DFT results

Calculations on the reaction Si3H8 → Si2H5* + SiH3* on clean p(2×2)-reconstructed Ge(100) surface with asymmetric dimers (1.28 nm² supercell, gas pressure 10 Pa) with transition-state theory on optB88-vdW//r²SCAN+rVV10 (remark: r2SCAN+rVV10 missed its lab check on sticking probabilities; a lower path may exist; with estimated vibrations) yield a base-10 logarithm of the unimolecular rate constant from the adsorbed state in s⁻¹ at 250 °C of 4.4. With transition-state theory on optB88-vdW//r²SCAN+rVV10, we obtain for the reaction O-H* + SiH2I2 → O-SiH2I* + HI at a full inhibitor layer of (dimethylamino)trimethylsilane (bound by SiMe3(NMe2) + H* → SiC3H9* + C2H7N; 2.8 per nm²) on amorphous SiO2 with 4.1 OH per nm² (1.45 nm² cell, gas at 10 Pa) (remark: not checked against measurements; one patch of a glass that a learned potential made; the slab has a lower form; with estimated vibrations) a log10 of net reaction events per site per second at 250 °C, disregarding competing reactions of -11.4, a log10 of net reaction events per site per second at 400 °C, disregarding competing reactions of -9.1 and a log10 of net reaction events per site per second at 550 °C, disregarding competing reactions of -7.6. With rev-vdW-DF2//r²SCAN+rVV10, we obtain for trimethylgallium adsorbed on a full inhibitor layer of (dimethylamino)trimethylsilane (bound by SiMe3(NMe2) + H* → SiC3H9* + C2H7N; 2.5 per nm²) on amorphous HfO2 with 6.7 OH per nm² (1.19 nm² cell) (remark: not checked against measurements; one patch of a glass that a learned potential made) a molecular ΔE_ads (negative for binding) of -0.41 eV. With transition-state theory on rev-vdW-DF2//r²SCAN+rVV10, we obtain for the reaction Mo(MeCp)(CO)2(NO) → Mo(MeCp)(CO)2(NO)* (between the inhibitors; Mo(MeCp)(CO)2(NO) = dicarbonyl(methylcyclopentadienyl)(nitrosyl)molybdenum) at a full inhibitor layer of bis(dimethylamino)dimethylsilane (bound by SiMe2(NMe2)2 → SiC4H12N* + C2H6N*; 1.1 per nm²) on clean TiN (100) facet (1.78 nm² supercell, gas pressure 10 Pa) (remark: not checked against measurements; from a constrained structure, not a true saddle; its electronic state is in doubt; the top may be a constrained point on the way into the layer; the top may be too high; with estimated vibrations) a log10 of net reaction events per site per second at 150 °C, disregarding competing reactions of -2.7. With optB88-vdW//r²SCAN+rVV10, we obtain for the reaction [C2H5O]* + Ru(tmm)(CO)3 → [C2H5O]Ru(tmm)(CO)2* + CO (Ru(tmm)(CO)3 = tricarbonyl(trimethylenemethane)ruthenium) at a full inhibitor layer of ethanol (bound by EtOH + OH* → C2H5O* + H2O; 5.7 per nm²) on wz-CoO(0001) with 5.7 bridging OH nm⁻², as a model of the native oxide on cobalt (1.40 nm² supercell) (remark: not checked against measurements; from a constrained structure, not a true saddle; this method nearly closes the oxide's gap) an E_TS relative to the separated reactants of 4.01 eV and an activation barrier from the adsorbed state of 4.50 eV. Calculations on the reaction Si-H* + SnCl4 → Si-SnCl3* + HCl on H-terminated Si(100)-(2×1), one H per surface dimer atom (1.18 nm² supercell, gas pressure 10 Pa) with transition-state theory on rev-vdW-DF2//r²SCAN+rVV10 (remark: this method missed its lab check on sticking probabilities; an approximate top, which may be no true saddle) yield a log10 of net reaction events per site per second at 150 °C, disregarding competing reactions of -8.2, a log10 of net reaction events per site per second at 250 °C, disregarding competing reactions of -6.5, a log10 of net reaction events per site per second at 350 °C, disregarding competing reactions of -5.4 and a log10 of net reaction events per site per second at 450 °C, disregarding competing reactions of -4.5. Calculations on bis(cyclopentadienyl)dimethylhafnium adsorbed on a full inhibitor layer of trimethoxy(propyl)silane (bound by Si(nPr)(OMe)3 → SiC6H15O3* + ½ H2; 1.9 per nm²) on bare (0001) face of ruthenium (1.57 nm² supercell, gas pressure 10 Pa) with transition-state theory on optB88-vdW//r²SCAN+rVV10 (remark: not checked against measurements; with estimated vibrations) yield a log10 of the equilibrium fractional coverage by the intact molecule at 250 °C, ignoring reactions of -6.7. Calculations on the reaction Rh(acac)3 → C15H20O6Rh* + H* (by C-H scission; Rh(acac)3 = tris(acetylacetonato)rhodium) on bare (111) face of copper (1.48 nm² supercell) with RPBE//r²SCAN+rVV10 (remark: r2SCAN+rVV10 missed its lab check on barriers) yield an E_TS relative to the separated reactants of 3.21 eV. Calculations on the reaction N-H* + MoCp2H2 → N-MoH(C5H5)2* + H2 (MoCp2H2 = bis(cyclopentadienyl)dihydridomolybdenum) at a full inhibitor layer of acetic acid (bound by AcOH + NH2* → C2H3O2* + NH3; 4.3 per nm²), less one molecule per cell, on a-Si3N4 with an areal density of 4.3 per nm² for NH2 and 4.3 per nm² for NH (1.16 nm² supercell) with rev-vdW-DF2//r²SCAN+rVV10 (remark: not checked against measurements; its edge-sharing tetrahedra may be unusually reactive; one patch of a glass that a learned potential made; the slab has a lower form) yield an adsorbed-product state energy with respect to the isolated reactants of 0.89 eV and a ΔE_rxn (separated reactants → separated products) of 0.97 eV. With rev-vdW-DF2//r²SCAN+rVV10, we obtain for the reaction Ru(tmm)(CO)3 → Ru(tmm)(CO)2* + CO* (Ru(tmm)(CO)3 = tricarbonyl(trimethylenemethane)ruthenium) at a full inhibitor layer of aniline (bound by aniline → C6H6N* + ½ H2; 3.4 per nm²), less one molecule per cell, on bare WC(0001), ending in W (0.88 nm² cell) (remark: not checked against measurements; a higher saddle may lie on the way; a spectator ligand has slipped on or left its metal; the layer has a lower form) an E_TS relative to the separated reactants of -1.04 eV, an activation barrier from the adsorbed state of 0.56 eV and an increase in TS energy caused by the inhibitor, relative to the uninhibited surface, each at its best site of 4.44 eV. Calculations on the reaction Si(nPr)(OMe)3 → Si(nPr)(OMe)2* + OMe* (with one of the surface's OH pulled off it and onto the Si; Si(nPr)(OMe)3 = trimethoxy(propyl)silane) on hydroxylated m-ZrO2(-111), bridging OH coverage 4.5 nm⁻² (1.33 nm² supercell) with rev-vdW-DF2//r²SCAN+rVV10 (remark: r2SCAN+rVV10 missed its lab check on barriers; a higher saddle may lie on the way) yield an E_TS relative to the separated reactants of -1.21 eV. With rev-vdW-DF2//r²SCAN+rVV10, we obtain for the reaction Mo(MeCp)(CO)2(NO) → Mo(CO)2(NO)* + MeCp* (Mo(MeCp)(CO)2(NO) = dicarbonyl(methylcyclopentadienyl)(nitrosyl)molybdenum) on amorphous MoO3 with 4.1 OH per nm² (a model of molybdenum's native oxide) (1.46 nm² cell) (remark: not checked against measurements; a structure isn't fully relaxed; one patch of a glass that a learned potential made; other bonds change too) an adsorbed-product state energy with respect to the isolated reactants of -0.61 eV. Calculations on the reaction Ru(tmm)(CO)3 → Ru(tmm)(CO)2* + CO (Ru(tmm)(CO)3 = tricarbonyl(trimethylenemethane)ruthenium) on bare amorphous Al2O3 surface (1.11 nm² supercell) with r²SCAN+rVV10 (remark: one patch of a glass that a learned potential made) yield a final-state (FS) bond length of the new Ru–O bond of 2.08 angstrom. Calculations on the reaction Ru(chd)(CO)2* + H2 → Ru(chd)(CO)2(H2) (which leaves the surface) on Ru(chd)(CO)2*-decorated amorphous Ta2O5 (4.7 OH per nm²), made by Ru(chd)(CO)3 → Ru(chd)(CO)2* + CO (1.27 nm² supercell, gas pressure 10 Pa) with transition-state theory on HSE06-D3(BJ)//r²SCAN+rVV10 (remark: not checked against measurements; one patch of a glass that a learned potential made; the precursor's own reaction is doubtful; the slab has a lower form) yield a −k_B d ln k_des/d(1/T) of the gaseous product at 250 °C of 1.06 eV and a log10 k_des (k_des in s⁻¹) for the gaseous product at 250 °C of 7.6. Calculations on dimethylbis(methylcyclopentadienyl)hafnium adsorbed on a full inhibitor layer of bis(dimethylamino)dimethylsilane (bound by SiMe2(NMe2)2 → SiC4H12N* + C2H6N*; 1.3 per nm²) on bare (110) face of tungsten (1.48 nm² supercell) with r²SCAN+rVV10 yield a d_min(H_molecule–H_inhibitor) of 2.16 angstrom, a vertical distance of the precursor's Hf above the undisturbed layer's highest heavy atom of 3.4 angstrom and a total Bader charge of the adsorbed molecule of -0.02 e. Calculations on H2 adsorbed on a full inhibitor layer of butylphosphonic acid (bound by BuPO3H2 + OH* → PC4H10O3* + H2O; 1.4 per nm²) on amorphous WO3 with 4.1 OH/nm² (model of the native oxide on W) (1.46 nm² supercell) with ωB97M-V//r²SCAN+rVV10 (remark: r2SCAN+rVV10 missed its lab check on layers' densities and losses; one patch of a glass that a learned potential made) yield a molecular ΔE_ads (negative for binding) of -0.12 eV.